Computed values

WSSe [No. 12] was studied in PBE+D3(BJ), where its mean atomic volume equals 18.7 Å3/atom.
a GaIn<sub>2</sub>P<sub>3</sub>(1 0 0) slab [No. 119] (film thickness 8.1 Å) was studied in DFT-PBEsol, where its electron affinity equals 4.08 eV.